Calculated properties

Crystal	Case	Theory	Remark	Thermochemical reaction threshold ΔE(0 K) [eV]
dissociative electron ionisation of an isolated SbCl molecule (products: Sb, Cl⁺, 2 e⁻)	-	ωB97M-V//ωB97X-D3(BJ)	not checked against measurements	16.14
gas-phase ion-pair formation e⁻ + CuCp(NH3) → Cu(NH3)⁺ + Cp⁻ + e⁻	-	ωB97M-V//ωB97X-D3(BJ)	not checked against measurements	7.17
the gas-phase dissociative ionization e⁻ + Re(O)Me → ReMe + O⁺ + 2 e⁻	-	r2SCAN-D4//ωB97X-D3(BJ)	not checked against measurements; includes a large, rough spin-orbit shift	20.62
gas-phase ion-pair formation e⁻ + SiCl(NMe2)2 → SiCl(NMe2)⁺ + NMe2⁻ + e⁻	-	B2GP-PLYP-D3(BJ)//ωB97X-D3(BJ)	not checked against measurements	9.97
gas-phase dissociative ionization e⁻ + RhCp(PF3) → Rh(PF3)⁺ + Cp + 2 e⁻	-	r2SCAN-D4//ωB97X-D3(BJ)	not checked against measurements; a ground state's spin is unsure	10.73
vapor-phase ion-pair formation reaction [MgF2]2 + e⁻ → [MgF2]⁺ + [MgF2]⁻ + e⁻	-	PBE0-D3(BJ)//ωB97X-D3(BJ)	not checked against measurements	14.14
gas-phase ion-pair formation e⁻ + GaMe(CF3) → GaMe⁺ + CF3⁻ + e⁻	-	CCSD(T)//ωB97X-D3(BJ)	not checked against measurements	7.52
gas-phase electron–AlH3(AsH3) collision process yielding the AlH2(AsH3)⁺ fragment ion, a neutral H atom and 2 free electrons	-	r2SCAN-D4//ωB97X-D3(BJ)	not checked against measurements	9.52
gas-phase dissociative ionization e⁻ + TiCp2Me2 → TiCpMe2⁺ + Cp + 2 e⁻	-	B2GP-PLYP-D3(BJ)//ωB97X-D3(BJ)	not checked against measurements	10.11
gas-phase ion-pair formation e⁻ + Te2 → Te⁺ + Te⁻ + e⁻	parent molecule: ditellurium	r2SCAN-D4//ωB97X-D3(BJ)	not checked against measurements	9.70
gas-phase electron–AsH(OH) collision process yielding the As(OH)⁺ fragment ion, a neutral H atom and 2 free electrons	-	B2GP-PLYP-D3(BJ)//ωB97X-D3(BJ)	not checked against measurements	11.09
gas-phase electron–CHF2CF2CHF2 collision process yielding the CHF2CFCHF2⁺ fragment ion, a neutral F atom and 2 free electrons	parent molecule: 1,1,2,2,3,3-hexafluoropropane	B2GP-PLYP-D3(BJ)//ωB97X-D3(BJ)	this method's mean absolute error is over its lab check's limit	14.34
the gas-phase ion-pair formation e⁻ + GeH(OMe) → GeH⁻ + OCH3⁺ (rearranged) + e⁻	-	r2SCAN-D4//ωB97X-D3(BJ)	not checked against measurements	9.71
gas-phase dissociative ionization e⁻ + GaH(NEtMe) → GaH⁺ + NEtMe + 2 e⁻	-	CCSD(T)//ωB97X-D3(BJ)	not checked against measurements	10.16
electron-induced dipolar dissociation of gaseous MoO2HCl into H⁻ and MoO2Cl⁺	-	CCSD(T)//ωB97X-D3(BJ)	not checked against measurements; some of this molecule's thresholds have a large triples correction	11.55
the gas-phase dissociative electron attachment e⁻ + CBrI → CBr⁻ + I	-	r2SCAN-D4//ωB97X-D3(BJ)	not checked against measurements	0.47
the gas-phase dissociative electron attachment e⁻ + InMe(iBu) → In(iBu)⁻ + CH3	-	CCSD(T)//ωB97X-D3(BJ)	not checked against measurements	0.85
gas-phase dissociative electron attachment e⁻ + MeCN → CH2CN⁻ + H	parent molecule: acetonitrile	ωB97M-V//ωB97X-D3(BJ)	not checked against measurements	2.52
the gas-phase dissociative ionization e⁻ + SiH(NHMe) → SiH + NHMe⁺ (rearranged) + 2 e⁻	-	ωB97M-V//ωB97X-D3(BJ)	not checked against measurements	10.30
gas-phase dissociative electron attachment e⁻ + SnEt2 → SnEt + C2H5⁻	-	CCSD(T)//ωB97X-D3(BJ)	not checked against measurements	2.42
electron-induced dipolar dissociation of gaseous TiCl2Br into Cl⁻ and TiClBr⁺	-	B2GP-PLYP-D3(BJ)//ωB97X-D3(BJ)	not checked against measurements	8.98
gas-phase ion-pair formation e⁻ + Al(OEt)2 → Al(OEt)⁺ + OEt⁻ + e⁻	-	B2GP-PLYP-D3(BJ)//ωB97X-D3(BJ)	not checked against measurements	9.67
the gas-phase dissociative ionization e⁻ + SnH2(tBu) → SnH2⁺ (as loosely held pieces) + tBu + 2 e⁻	-	ωB97M-V//ωB97X-D3(BJ)	not checked against measurements	9.04
RuH2F + F⁻ channel of DEA to gaseous RuH2F2	-	ωB97M-V//ωB97X-D3(BJ)	not checked against measurements; a species has a lower, rearranged form	1.39